Sr2SnO4 (010) (space group Cmce, no. 64), terminated by O over Sr, from the bulk band edges
functional: DFT-HSE06
conduction band minimum below the vacuum level: 0.64 eV